First-principles data

With HSE06, we obtain for Na3MnCr2Te6 (space group C2/m) a calculated energy gap of 0.00 eV.
With r2SCAN, we obtain for Na3LiSn2O6 (space group C2/m, no. 12) a calculated energy gap of 3.63 eV.
Calculations on BiInSeS2 (space group P21/m, no. 11) with HSE06 yield a calculated energy gap of 1.79 eV.
Calculations on Rb3YF6 (space group I4/mmm, no. 139) with r2SCAN yield a calculated energy gap of 5.76 eV.